Simulation summary

| crystal | symmetry | system | theory | remark | result |
|---|---|---|---|---|---|
| RuHf$_{2}$ | P4/mmm | lattice parameters set to Ta$_{2}$Ru values | r2SCAN meta-GGA | - | lowest optical phonon at the zone centre (negative if imaginary) 73.98 cm⁻¹ |
| Ga$_{9}$NAs$_{8}$ | P31m | biaxial ε$_{∥}$ = +0.8%, (10$\bar{1}$0) plane | DFT (PBEsol) | doubtful: differences from other cells or methods may come from unequal k-meshes, smearings or other settings | lowest optical phonon at the zone centre (negative if imaginary) 54.10 cm⁻¹ |
| RbCsS | F$\bar{4}$3m | - | HSE06 hybrid DFT | - | lowest optical phonon at the zone centre (negative if imaginary) 69.99 cm⁻¹ |
| Ni$_{2}$Ti$_{2}$GeSi | P4mm | - | DFT (PBEsol) | - | lowest optical phonon at the zone centre (negative if imaginary) 143.4 cm⁻¹ |
| potassium hexafluoropalladate(IV) | P$\bar{3}$m1 | - | r2SCAN meta-GGA | - | lowest optical phonon at the zone centre (negative if imaginary) 72.95 cm⁻¹; mean electronic relative permittivity 2.451; long-wavelength refractive index (mean over directions) 1.565; birefringence (extraordinary less ordinary index) -0.050 |
| Li$_{3}$H$_{2}$F | P$\bar{3}$m1 | - | r2SCAN meta-GGA | - | lowest optical phonon at the zone centre (negative if imaginary) 204.9 cm⁻¹; mean electronic relative permittivity 2.964; long-wavelength refractive index (mean over directions) 1.722; birefringence (extraordinary less ordinary index) -0.080 |
| CdScRbF$_{6}$ | P312 | - | r2SCAN meta-GGA | - | lowest optical phonon at the zone centre (negative if imaginary) 65.08 cm⁻¹ |
| PbGe$_{2}$Si$_{5}$ | Pmm2 | - | r2SCAN meta-GGA | - | lowest optical phonon at the zone centre (negative if imaginary) 55.04 cm⁻¹ |
| CoHf$_{2}$ | I4/mcm | - | HSE06 hybrid DFT | - | lowest optical phonon at the zone centre (negative if imaginary) 73.88 cm⁻¹ |
| Ga$_{3}$In$_{2}$AsP$_{4}$ | Imm2 | - | DFT (PBEsol) | - | lowest optical phonon at the zone centre (negative if imaginary) 50.76 cm⁻¹; mean lattice thermal conductivity at 300 K 23.18 W/(m K); mean lattice thermal conductivity at 300 K with a single isotope of each element 23.60 W/(m K) |
| 1T-tantalum diselenide | P$\bar{3}$m1 | under uniaxial strain of +2% in the [1$\bar{1}$00] direction, other dimensions fixed | HSE06+D3(BJ) | - | lowest optical phonon at the zone centre (negative if imaginary) 159.9 cm⁻¹ |
| Rh2Cu3 | I4/mmm | at 8 GPa | r2SCAN meta-GGA | - | lowest optical phonon at the zone centre (negative if imaginary) 106.4 cm⁻¹ |